crystal  space group  case  method  remark  result
α-AlF3(01-12) at the pentacoordinated surface site  -  ligand transfer F* + Al(C2H5)3 → C2H5* + AlF(C2H5)2, which hands C2H5 to a top Al atom (originally bonded to 5 F), periodic surface cell, 1.92 nm² in area  HSE06-D3(BJ)//r2SCAN+rVV10  r2SCAN+rVV10 missed its lab check on barriers; a higher saddle may lie on the way; a lower path may exist  Ea from the adsorbed state 0.94 eV; transition-state energy vs. reactants at infinite separation -1.20 eV; reverse barrier from an intermediate 0.15 eV
HCOOH on hydroxylated β-Ga2O3(010) (5.8 terminal and 5.8 bridging OH per nm²)  -  coverage 0.73 per nm², reacted: split into CHO2 (on Ga) and H (on O), 1 O-H bond opened  HSE06-D3//r2SCAN+rVV10  not checked against measurements; other products may be lower  reactive adsorption energy relative to the gas-phase molecule (negative = exothermic) -1.27 eV
clean (0001) face of Al2O3 in the alpha phase  -  surface Al atom (bonded to 3 O, and to F of the adsorbate; 0.4 Å above the adsorbate-free surface's top heavy atom) beside reacted SF4 (split into F3S (on O) and F (on Al)), θ = 0.73 nm⁻²  PBEsol ΔSCF on r2SCAN+rVV10 geometries  its lab check passed, but had no case like this; its calibration, in a metal, may not carry over; other products may be lower  binding energy Eb of the aluminum 2p3/2 level with respect to the vacuum level of the surface without adsorbates (calibrated to one measured line) 77.95 eV
niobium diboride  P6/mmm, hexagonal  vacancy-mediated migration of titanium, occupying the Nb lattice site, associated with a missing Nb atom  RPBE on r2SCAN geometries  not checked against measurements  vacancy–solute binding energy, positive for attraction 0.00 eV
SiH2I2 adsorbed on the Si-terminated (011) surface of MnP-type RhSi (axes b < a < c) with 8.2 I per nm² adsorbed beforehand  -  slab area 1.58 × 10⁻¹⁴ cm² per cell  rev-vdW-DF2  this method missed its lab check on clean surfaces  energy of adsorption (negative = exothermic) -0.53 eV
adsorbate-free Co (0001) facet  -  surface Co atom (bonded to 9 Co, and to C and Al of the adsorbate; 0.1 Å above the adsorbate-free surface's top heavy atom) beside intact adsorbed AlEt3, θ = 1.19 nm⁻²  r2SCAN ΔSCF on r2SCAN+rVV10 geometries  its lab check passed, but had no case like this; partly dissociated, with a bond stretched by over 18%; its calibration, in a metal, may not carry over; at best metastable, as a reacted form is lower; about the mean of a spin-split line  Co 2p3/2 core-level binding energy relative to EF (calibrated against one experimental peak) 778.40 eV
bare (0001)-oriented Ru  -  band of the antisymmetric C-H stretch of CH3 bonded to Al (2 modes per cell) at the reacting site after the step AlMe3 → AlMe2* + Me*, computational cell 1.0 nm² in area  rev-vdW-DF2  such values missed their lab check in r2SCAN+rVV10; the product may have lower forms  intensity-weighted mean harmonic frequency 3008 cm-1
amorphous In-Ga mixed oxide with a molar In-to-Ga ratio of 3:1  -  In atom (bonded to 6 O at 2.07 to 2.38 Å), pristine, quenched model 7  r2SCAN with semicore states  such values missed their lab check, which had only other elements; a learned potential made the glass  ¹¹⁵In nuclear quadrupole coupling constant (C_Q) 222 MHz
amorphous indium gallium zinc oxide with an atomic ratio of In:Ga:Zn = 3:2:1  -  O atom (bonded to 3 In and 1 Zn; 3.01 Å from the defect) at an O vacancy (charge 0; the missing O was bonded to 2 In, 1 Ga and 1 Zn; nearest metals Ga at 1.5 Å, In at 2.1 Å, In at 2.6 Å, Zn at 2.9 Å and Zn at 3.0 Å)  HSE06 on r2SCAN geometries  such values missed their lab check; a learned potential made the glass; the sign means little, as η is near 1  C_Q (e²qQ/h) of ¹⁷O 3.07 MHz
Ir(CH2CHCH2)(CO)3* dissociation into Ir(CH2CHCH2)(CO)2* and CO* on Ir(111) with 5.6 preadsorbed NH per nm²  -  slab area 1.61 × 10⁻¹⁴ cm² per cell  optB88-vdW//rev-vdW-DF2  the same calculation in rev-vdW-DF2 missed its lab check on clean surfaces' barriers; the layer has a lower arrangement that the search missed; the layer rearranges into a higher form than its reference, and a lower one may exist; the search may have missed a lower arrangement of the layer; the clean surface's value is doubtful; it binds differently on the clean surface  ETS(covered) − ETS(clean), both relative to the gas phase 1.03 eV
A-lanthanum(III) oxide  -  complex of substitutional strontium on the lanthanum site and substitutional silicon on the lanthanum site, lowest-energy structure taken separately for each charge  HSE06 hybrid DFT  its two charges lie on unlike sites or axes; not checked against measurements  ε(0/-2) − Ev 4.83 eV; pressure derivative of the (0/-2) level position above the valence-band maximum 35 meV/GPa; d[EC − ε(0/-2)]/dP -29 meV/GPa
the gas-phase protolysis Nb(CH3)3Cl2 + HCOOH → Nb(HCOO)(CH3)2Cl2 + CH4  -  -  ωB97X-D3(BJ)  -  r(Nb–C) of the reacting bond in the first reactant 2.13 angstrom; Mayer bond order (MBO) of the reactive Nb–C bond in the first reactant 1.13; Hirshfeld partial charge on the Nb atom of the first reactant 0.79 e; R_H–O (reacting bond in reactant 2) 0.97 angstrom; MBO of the reacting H–O bond in reactant 2 0.95